Computed values

When a Ti₆CuTe₂(101̄0) slab (P6̄2m) (slab thickness = 6.1 Å) is calculated with GGA-PBEsol, the WF is 3.7 eV. We ran HSE on SrRu₂O₆ (P3̄1m) and found that its calculated E_gap (HOMO-LUMO) is 0.266 eV. When InSbS₃ (C2/m) is calculated with r²SCAN+D3(BJ), the calculated energy band gap is 1.3 eV. When a Co₂NiAl₃(112̄0) slab (P3m1) (slab thickness = 4.0 Å) is calculated with PET-OMat-S (machine-learned potential), the surface energy γ is 1.6 J m-2. We ran HSE on a Ru₂NiCuAl₄(100) slab (I4mm) (slab thickness = 10.0 Å) (remark: doubtful: it includes the strain energy of another functional's geometry) and found that its surface energy γ is 2.1 J m-2. We ran r²SCAN+D3(BJ)-ATM on Au2SeCl2 (P-1) and found that its calculated maximum gap around the Fermi energy is 1.365 eV and its calculated E_gap (HOMO-LUMO) is 0.291 eV. When KLiAg2I4 (I222) is calculated with r²SCAN, the median optical transition energy is 6.684 eV. We ran r²SCAN on a KAgC₂(110) slab (P4/mmm) (slab thickness = 12.0 Å) and found that its surface energy γ is 0.2 J m-2. When CrPd₂Au (P4/mmm) is calculated with PBEsol+DMFT, the calculated energy band gap is 0.0 eV. When an InAl₂Sb₃(100) slab (C2) (slab thickness = 20.0 Å) is calculated with PBEsol+D3, the calculated minimum direct band gap is 0.750 eV. When Mg3CdZn2Te3S3 (Pm) is calculated with r²SCAN (remark: doubtful: it includes the strain energy of another functional's geometry), the formation enthalpy is -1.0 eV atom⁻¹. When BaScAgSe₃ (P2₁/m) is calculated with HSE, the formation enthalpy is -1.7 eV atom⁻¹. We ran HSE on Y3Ni2Zn (P4/mmm) and found that its average DOS within approximately ±0.2 eV of the Fermi level is 0.589 states/eV per atom. When Ga7AlP7As (Cm) is calculated with HISS, the calculated maximum gap around the Fermi energy is 2.447 eV and the calculated E_gap (HOMO-LUMO) is 2.447 eV. We ran BEEF-vdW on a La₂CrO₆(001) slab (C2/c) (slab thickness = 8.0 Å) and found that its electron affinity is 3.2 eV. When the Alᵢ⁰ defect in SrPtCuAl₅ (Imm2) (cell size N_atoms = 32) is calculated with HSE, the average DOS within approximately ±0.4 eV of the Fermi level is 0.252 states/eV per atom. We ran optB88-vdW on ZrTiTaGe₂ (Cmmm) and found that its mean atomic volume is 18 A^3/atom. When Ag₂SnS₂Se (Cmc2₁) is calculated with GGA-PBEsol (remark: without LO-TO splitting), the ω_max(Γ) is 347 cm-1. When VInO3 (R3c) is calculated with DFT-LDA (remark: doubtful: it includes the strain energy of another functional's geometry), the formation enthalpy is -2.1 eV atom⁻¹. When the Ge_As defect in Zr₆FeAs₂ (P31m) (site fraction 1/6) is calculated with r²SCAN, the substitution energy is 0.9 eV. We ran r²SCAN+SOC on a Zr₂AlSi₂(100) slab (Immm) (slab thickness = 7.7 Å) and found that its calculated energy band gap is 0.0 eV. We ran r²SCAN+D3(BJ) on a Ti₅RhPd₄(110) slab (P4/mmm) (slab thickness = 8.0 Å) and found that its calculated energy band gap is 0.0 eV. When a ScHfN(112̄0) slab (P3m1) (slab thickness = 8.0 Å) is calculated with vdW-DF-cx (remark: doubtful: it includes the strain energy of another functional's geometry), the surface energy γ is 2.2 J m-2. When a neutral Li vacancy (8-fold site) in Li4RuH6 (R-3c) (44-atom cell) is calculated with DD-r²SCANH, the net spin magnetisation per cell is 1 μ_B. We ran r²SCAN+D3(BJ) on the Sn_Al defect in Ti₂AgAl₃ (R3̄m) (site fraction 1/12) (remark: doubtful: it includes the strain energy of another functional's geometry) and found that its substitution energy is 1.0 eV. When the (010) surface of Cu2ZnSiO4 (C2/m) (4.2 Å film) is calculated with HSE, the nearest-neighbor distance averaged over all atoms is 1.770 Å, the distance between the top and bottom atomic planes of the slab is 3.569 Å and the closest atom–atom distance is 1.576 Å. We ran r²SCAN on a KAuCl₂(100) slab (C2/m) (slab thickness = 16.3 Å) and found that its electron affinity is 2.8 eV. We ran r²SCAN on the v_F⁰ defect in Cs₂RbFeF₆ (Fm3̄m) (30 atoms per supercell, pure elements as reference) and found that its defect formation energy is 4.9 eV. We ran DFT-LDA on the Nb_Ti defect in TiPdSi (Pnma) (site fraction 1/8) (remark: doubtful: it includes the strain energy of another functional's geometry) and found that its substitution energy is 0.5 eV. When Ir substituting for Ta in B-Ta2O5 (C2/c) (1 in 8) is calculated with DFT-LDA, the net spin magnetisation per cell is 2 μ_B and the largest on-site spin moment is 0.935 μ_B. When InGaAl2B2P6 (P1) is calculated with PET-OMat-S (machine-learned potential), the speed of sound (longitudinal, polycrystalline) is 7.021 km s⁻¹, the transverse sound velocity vt of the polycrystalline aggregate is 4.079 km s⁻¹ and the elastic-constant Debye temperature TD is 512.5 K. When CaRhN (P4/mmm) is calculated with HSE, the calculated energy band gap is 0.0 eV.